gaseous AlCpMe2, name: (cyclopentadienyl)dimethylaluminium by binary-encounter-Bethe (BEB) theory on Hartree-Fock orbitals with an ωB97M-V threshold (remark: not checked against measurements) -> rate coefficient for ionization by electron impact (Maxwell–Boltzmann distribution, k_BT_e = 2 eV) 7.5e-16 m³/s, rate coefficient for ionization by electron impact (Maxwell–Boltzmann distribution, k_BT_e = 3 eV) 5e-15 m³/s, rate coefficient for ionization by electron impact (Maxwell–Boltzmann distribution, k_BT_e = 5 eV) 2.9e-14 m³/s, rate coefficient for ionization by electron impact (Maxwell–Boltzmann distribution, k_BT_e = 10 eV) 1.4e-13 m³/s
m-HfO2 (P21/c) with 12.5 cat.% Si filling consecutive cation layers one by one along the polar phase's a axis, Hf28Si4O64 cell at its equilibrium lattice parameters by r2SCAN+rVV10 (remark: not checked against measurements) -> short lattice constant of the pseudocubic cell 5.057 Å, middle pseudocubic lattice parameter 5.109 Å, longest cell edge in the pseudocubic setting 5.283 Å
a-InGaZnO4, Zn atom (bonded to 4 O; 2.56 Å from the defect) at an O vacancy holding two H (charge 0; as two H on metals; the missing O was bonded to 3 In and 1 Zn; nearest metals In at 1.8 Å, Zn at 2.0 Å, In at 2.2 Å, In at 2.6 Å and Ga at 3.5 Å) by r²SCAN (remark: such values missed their lab check; a learned potential made the glass; includes a lasting rearrangement of the glass) -> zinc-67 quadrupolar coupling C_Q 41.0 MHz, quadrupolar asymmetry parameter ηQ 0.77
0.25 ML O(hcp)/Ru(0001)-(2×2), surface Ru atom (bonded to 9 Ru, and to C of the adsorbate; 1.1 Å below the adsorbate-free surface's top heavy atom) beside intact adsorbed CO, surface concentration Γ = 0.99 nm⁻² by r2SCAN ΔSCF on r2SCAN+rVV10 geometries -> Ru 3d5/2 BE (vs. EF, one-point calibration to experiment) 279.78 eV, Ru 3d5/2 binding energy shift relative to the substrate peak -0.21 eV, initial-state component of the Ru 3d5/2 binding energy shift with respect to the substrate line -0.39 eV, Ru 3d5/2 XPS shift due to final-state effects, measured from the substrate's own peak 0.18 eV
PF2O(ads) on Pt(111) by optB88-vdW//rev-vdW-DF2 (remark: the same calculation in rev-vdW-DF2 missed its lab check) -> formation energy relative to H2O(g), PH3(g), HF(g) and H2(g) -2.75 eV
aqueous Si(OSiH3)F2-OSiH3 + HF reaction (Si–O cleavage, SiO2 cluster model), 4 extra explicit H2O, [etchant] = 1 M, associative pathway by ωB97M-V/SMD//B3LYP-D4 (remark: this method missed its lab check) -> electronic energy ΔE of the prereaction complex referenced to the free reactants -32.6 kJ/mol, electronic energy of the first transition state (Si-F bond formation) relative to the separated reactants -39.6 kJ/mol, electronic energy of INT1 (adduct) relative to the isolated reactants -65.1 kJ/mol, electronic energy of the second transition state (formation of the Si–O bond) with respect to the isolated reactants -29.3 kJ/mol, ΔE_elec of INT2 (adduct) vs. separated reactants -49.3 kJ/mol, electronic energy of the hydrogen-transfer transition state (TS3) referenced to the infinitely separated reactants -45.6 kJ/mol
H/Si0.5Ge0.5(100)-(2×1) (1 H per dimer atom) + HF (1.6 nm⁻²), recoil ejection of SiF2 from the surface, kick along the outward normal to the group SiF2 as a whole, which has 1 Si-Si and 1 Si-Ge bonds to the surface and whose Si lies 1.45 Å below the highest atom, 1.22 nm² cell at 0 K by PBEsol on r2SCAN geometries (remark: not checked against measurements) -> energy cost of removing a neutral SiF2 group with both fragment and surface held rigid 3.31 eV
La-doped 180° (100) domain wall (La on the Hf site) in the polar orthorhombic Pca2_1 phase of Hf0.5Zr0.5O2, with the tetragonal pattern reversed and the polar layers in register, cations ordered in planes that alternate along c, charge -1, defect at (0, 0, 0) of the non-polar parent's cell, one defect per 51 Å² of wall by PBEsol on r2SCAN+rVV10 geometries (remark: not checked against measurements; the wall slides freely from some places; uncorrected for its images' field, which can attract the wall) -> defect–domain-wall binding energy (positive = attractive) 0.342 eV
barium-doped HfO2, monoclinic P21/c polymorph, 3.12% cation-site substitution, 1.56% of O sites vacant as compensation, in-plane cell vectors of the polar phase's (111) plane scaled by +2% biaxial strain, own orientation of lowest energy, one special quasi-random Hf31BaO63 cell by r2SCAN+rVV10 -> average AIM (Bader) charge of Ba 1.52 e, average AIM (Bader) charge of Hf 2.71 e, average AIM (Bader) charge of O -1.36 e
wurtzite GaN doped with 8.33% B on the cation sites, σ = 0, Ga44B4N48 SQS (one configuration), homogeneous P reversal, wurtzite → h-BN-like → inverted wurtzite by r²SCAN (remark: the same calculation in r2SCAN+rVV10 missed its lab check; real films switch at far lower fields) -> theoretical intrinsic coercivity from the steepest slope of the polarization-reversal path, forward 37.2 MV/cm, intrinsic Ec from the steepest slope of the path (backward) 37.5 MV/cm
rutile GeO2, v_O–Si_Ge pair, charge +2, atom: Si with 5 O at 1.65 to 1.76 Å, part of the defect by r2SCAN ΔSCF (remark: such values missed their lab check; the frozen core may make Si's shifts 10 to 20% too large) -> Si 2p binding energy minus that of silicon substituting for germanium in charge state 0 0.57 eV, initial-state component of the Si 2p XPS chemical shift, referenced to silicon substituting for germanium in the 0 charge state 0.47 eV, final-state component of the Si 2p CLS (vs. Si_Ge with q = 0) 0.10 eV
gas-phase reaction WF6(CO) → WF6 + CO by PBE0-D3(BJ) (remark: a ligand is only loosely held) -> length of the W-C bond to the dissociating ligand before dissociation 4.109 Å, total WMBO to the leaving ligand 0.00, Q_Bader(L), L = leaving ligand, reactant geometry 0.01 e, vertical bond dissociation energy, electronic energy only 5 kJ/mol
amorphous Al2O3 with 7.2 OH per nm², reaction MeSH → SMe* + H* (by S-H scission; MeSH = methanethiol), 1.11 nm² cell by r2SCAN+rVV10 (remark: one patch of a glass that a learned potential made; the slab has a lower form) -> dTS(H–O) of the bond formed in the reaction 1.16 Å, dTS(S–Al) of the bond formed in the reaction 2.39 Å, S–H separation at the saddle point for the bond that breaks 1.72 Å, lower bound on the imaginary frequency of the transition state 369 cm^-1
OH-terminated SiO2(101) (α-cristobalite, single silanols, 4.9 OH nm⁻²), etch step (*O)3Si(NH2) + HF(g) + H2O(g) → (*O)3SiF + H2O(g) + NH3(g) (HF replacing NH2, with H2O as the proton's relay), 1.63 nm² supercell by rev-vdW-DF2//r2SCAN+rVV10 (remark: not checked against measurements) -> pre-reaction coadsorption energy of the two molecules (negative values indicate binding) -1.26 eV, relative energy of the separated products (separated reactants = 0) -0.52 eV, reaction energy ΔE at the most favourable site found (isolated reactants to isolated products) -0.63 eV, reaction energy from separated reactants to adsorbed products -1.78 eV, energy to remove the two co-adsorbed product molecules to the gas phase 1.26 eV
4H-SiC, Cu_C center, lattice site of multiplicity 2 and Wyckoff letter a, bonded to 4 Si, bond lengths averaging 1.89 Å by HSE (remark: a further charge may be stable; this method missed its lab check) -> maximum stable charge state, q_max 3 e
amorphous SiOCN with 11 at.% H (Si40O40N18C10H14 model), one Ne atom, one cell's bottleneck, ring composition 11 Si, 2 C, 2 N, 7 O, center 2.25 Å from the nearest unperturbed host atom, shortest guest–host distance 2.30 Å (Ne–H) by r2SCAN on r2SCAN+rVV10 geometries (remark: not checked against measurements; the glass is a bond-switching model; the top is approximate, as no saddle converged) -> activation energy for permeation, from the gas phase to the top of the easiest path through the glass 0.05 eV, activation energy for diffusion, from the most stable site to the top of the easiest path through the glass 0.10 eV
rock-salt AlN co-doped with 8.33 at.% Mg and 8.33 at.% Hf (cation basis), stress-free, Al40Mg4Hf4N48 SQS supercell, one configuration by r2SCAN+rVV10 (remark: not checked against measurements) -> unit-cell edge length a 4.118 Å
a-In-Zn-O (cation ratio In:Zn = 1:1), O atom (bonded to 3 In and 1 Zn; 3.32 Å from the defect) at an O vacancy holding one H (charge -1; as H on metal; the missing O was bonded to 2 In and 1 Zn; nearest metals In at 1.9 Å, Zn at 2.1 Å, In at 2.2 Å, In at 3.2 Å and Zn at 3.6 Å) by r²SCAN (remark: not checked against measurements; a learned potential made the glass; the structure isn't a minimum in HSE06; it may ionize in a larger cell; metals trap two of the electrons, and in HSE06 such forms are almost never as stable as charge +1; without the cell's charged background, about 0.2 eV higher per unit of positive charge; with the core hole its sign may differ) -> initial-state O 1s binding energy relative to the average for oxygen in the defect-free film 0.47 eV, defect-induced initial-state shift in the O 1s binding energy of the same atom -0.12 eV
a-Ga-Zn-O (cation ratio Ga:Zn = 1:2), 48 Zn atoms, melt-quench model no. 1, without defects by LAK on r2SCAN geometries (remark: such values missed their lab check; a learned potential made the glass) -> avg. ⁶⁷Zn QCC magnitude (C_Q, all sites) 21.9 MHz, ⁶⁷Zn QCC C_Q (mean magnitude over the 41 atoms with oxygen coordination number 4) 21.4 MHz, ⁶⁷Zn QCC C_Q (mean magnitude over the 6 atoms with oxygen coordination number 5) 19.8 MHz
amorphous HfO2 surface bearing 6.7 OH groups per nm², HfCl4 adsorbed on a full inhibitor layer of (dimethylamino)trimethylsilane (bound by SiMe3(NMe2) + H* → SiC3H9* + C2H7N; 2.5 per nm²), surface cell area 1.19 nm², p = 10 Pa by transition-state theory on HSE06-D3(BJ)//r2SCAN+rVV10 (remark: not checked against measurements; one patch of a glass that a learned potential made; with estimated vibrations) -> log10 of the equilibrium fractional coverage of the molecular (non-dissociated) precursor state at 250 °C, ignoring its reactions -0.5
gas-phase dissociation 4-ClC6H4NH2⁺ → C6H5ClN⁺ (SMILES [NH]c1ccc(Cl)cc1) + H, parent molecule: 4-chloroaniline by ωB97M-V//ωB97X-D3(BJ) (remark: not checked against measurements) -> dissociation energy at 0 K 4.15 eV
the gas-phase ligand exchange Zn(C2H5)2 + Si2H6 → ZnH(C2H5) + CH3CH2SiH2SiH3 by PW6B95-D3(BJ)//ωB97X-D3(BJ) (remark: not checked against measurements) -> ΔH of reaction at 298 K -20.9 kJ/mol
cubic Y2O3, N_i center by r2SCAN with HSE06 band edges (remark: a lower state may be missing; a charge may not be stable; the host's gap may be too narrow) -> (+/2+) CTL above the VBM 1.84 eV, (+/2+) CTL below the CBM 3.81 eV, (0/+) CTL above the VBM 1.90 eV, (0/+) CTL below the CBM 3.76 eV
gaseous RuCp, name: (cyclopentadienyl)ruthenium by ωB97M-V//ωB97X-D3(BJ) -> ground-state 2S + 1 value 2